DFT results

formula & case & functional & remark & result \\
\hline
clean Ge(001)-2×1 with +1.5% in-plane biaxial strain & reaction SiH3CH3(g) → SiH2CH3* + H* (dissociative adsorption) at the two atoms of one dimer (bare Ge and bare Ge), 2.64 nm² cell & r2SCAN+rVV10 & not checked against measurements & E$_{ads}$ before reaction (negative = bound) -0.52 eV; ΔE$_{rxn}$ from the separated reactants to the product -1.62 eV \\
H-covered Si(001)-2×1 with rebonded SB steps & reaction BH3(g) + H* → BH2* + H2(g) (exchange with a surface group; the two bonds swap partners) at a surface Si atom that is rebonded to a step, 4.73 nm² cell & r2SCAN+rVV10 & not checked against measurements & E$_{ads}$ before reaction (negative = bound) -0.84 eV \\
otherwise Cl-covered Si(001)-2×1 & reaction GeCl2(g) → GeCl2* (addition to dangling bonds; the Ge atom bridges the two sites) at the two atoms of one dimer (bare Ge and bare Ge), 2.36 nm² cell & HSE06-D3(BJ)//r2SCAN+rVV10 & not checked against measurements; one of the step's bonds has already formed & E$_{ads}$ before reaction (negative = bound) -1.01 eV \\
hydroxylated monoclinic HfO2(-111), with 2.3 terminal OH and 2.3 bridging OH per nm² & reaction O-MoF5* + H2O → O-MoF4(OH)* + HF (co-reactant's ligand exchange; following O-H* + MoF6 → O-MoF5* + HF; the grafted Mo is bonded to two O of the surface), 1.31 nm² cell & rev-vdW-DF2//r2SCAN+rVV10 & not checked against measurements; the reference surface relaxed to a lower form & E$_{ads}$ before reaction (negative = bound) -1.31 eV; energy of reaction between isolated reactants and isolated products 0.26 eV; E(separated products, best site found) − E(separated reactants) 0.07 eV; ΔE$_{rxn}$ from the separated reactants to the adsorbed products, prior to desorption -0.41 eV; energy required to desorb the gaseous product 0.66 eV \\
H-terminated In$_{0.5}$Ga$_{0.5}$P(001)-(2×2) & reaction Al(CH3)3(g) + H* → Al(CH3)2* + CH4(g) (exchange with a surface group; the molecule's C atom bonds to the surface group's H atom, and the rest of the molecule stays on the surface) at a surface P atom, one H on each dimer, 1.28 nm² cell & ωB97M-V//r2SCAN+rVV10 & not checked against measurements; one random arrangement of the alloy & E$_{ads}$ before reaction (negative = bound) -1.18 eV; energy of reaction between isolated reactants and isolated products -0.89 eV; ΔE$_{rxn}$ from the separated reactants to the adsorbed products, prior to desorption -1.19 eV; energy required to desorb the gaseous product 0.30 eV \\
amorphous SiO$_{2}$ with 4.1 OH groups per square nanometer & reaction (O)2Hf(NEtMe)2* + H2O → (O)2Hf(NEtMe)(OH)* + HNEtMe (co-reactant's ligand exchange; following O-H* + Hf(NEtMe)4 → O-Hf(NEtMe)3* + HNEtMe and then O-H* + O-Hf(NEtMe)3* → (O)2Hf(NEtMe)2* + HNEtMe; the grafted Hf is bonded to two O of the surface), 1.45 nm² cell & rev-vdW-DF2//r2SCAN+rVV10 & not checked against measurements; one patch of a glass that a learned potential made; the reference surface relaxed to a lower form & E$_{ads}$ before reaction (negative = bound) -0.74 eV; energy of reaction between isolated reactants and isolated products -0.24 eV; E(separated products, best site found) − E(separated reactants) -0.42 eV; ΔE$_{rxn}$ from the separated reactants to the adsorbed products, prior to desorption -1.26 eV; energy required to desorb the gaseous product 1.01 eV \\
clean Si(001)-(2×1) with one top-layer P neighbour that is not bonded to the reaction site, at the nearest like site & reaction PH3(g) → PH2* + H* (dissociative adsorption) at the two atoms of one dimer (bare Si and bare Si), 2.36 nm² cell & HSE06-D3(BJ)//r2SCAN+rVV10 & not checked against measurements; the adsorbed state is at another site & E$_{ads}$ before reaction (negative = bound) -1.44 eV \\
hydroxylated hexagonal La2O3(0001), with 10.0 OH per nm² & reaction O-H* + AlMe2(OiPr) → O-AlMe(OiPr)* + CH4 (first ligand exchange), 1.20 nm² cell & rev-vdW-DF2//r2SCAN+rVV10 & not checked against measurements & E$_{ads}$ before reaction (negative = bound) -2.56 eV; energy of reaction between isolated reactants and isolated products -3.34 eV; E(separated products, best site found) − E(separated reactants) -3.50 eV; ΔE$_{rxn}$ from the separated reactants to the adsorbed products, prior to desorption -3.52 eV; energy required to desorb the gaseous product 0.19 eV \\
hydroxylated anatase TiO$_{2}$(001) (4.7 terminal OH nm⁻²) & reaction O-Ti(OiPr)3* + H2O → O-Ti(OH)(OiPr)2* + iPrOH (co-reactant's ligand exchange; following O-H* + Ti(OiPr)4 → O-Ti(OiPr)3* + iPrOH; the grafted Ti is bonded to one O and one OH of the surface), 1.28 nm² cell & rev-vdW-DF2//r2SCAN+rVV10 & not checked against measurements & E$_{ads}$ before reaction (negative = bound) -0.57 eV; E(separated products, best site found) − E(separated reactants) 0.17 eV \\
otherwise H-covered 4H-SiC(11-20) & reaction SiH2Cl2(g) → SiHCl2* + H* (dissociative adsorption; SiHCl2 goes to the C atom and H to the Si atom) at two bonded surface atoms (bare Si and bare C), 1.07 nm² cell & ωB97M-V//r2SCAN+rVV10 & not checked against measurements & E$_{ads}$ before reaction (negative = bound) -0.54 eV; ΔE$_{rxn}$ from the separated reactants to the product -2.64 eV \\
Si(001)-(2×1):H surface, apart from the reacting sites & reaction Si2H6(g) → SiH3* + SiH3* (dissociative adsorption; SiH3 goes to the As atom and SiH3 to the Si atom) at the two atoms of one dimer (bare Si and bare As), 2.36 nm² cell & HSE06-D3(BJ)//r2SCAN+rVV10 with a ωB97M-V cluster correction & not checked against measurements & E$_{ads}$ before reaction (negative = bound) -0.46 eV \\
surface-fluorinated β-Ga$_{2}$O$_{3}$(010), 11.6 F nm⁻² & ligand transfer F* + HCOOH → HCOO* + HF, which hands HCOO to a top Ga atom (originally bonded to 3 F and 2 O), 1.37 nm² cell & HSE06-D3(BJ)//r2SCAN+rVV10 & not checked against measurements; the surface is metastable, as it has a lower form & E$_{ads}$ before reaction (negative = bound) -1.51 eV; ΔE$_{rxn}$ (separated reactants → adsorbed products, before desorption) -1.46 eV; ΔE$_{rxn}$ (separated reactants → separated products, lowest-energy surface configuration found) -1.03 eV \\